Computed values

Crystal; Symmetry; Functional; Mean nearest-neighbour (NN) distance of barium for a coordination number of 6 [angstrom]
Ba3SSeTe; No. 10; r2SCAN meta-GGA; 3.359
ordered Ba1.5Sr0.5Sb2O7; No. 38; r2SCAN meta-GGA; 2.713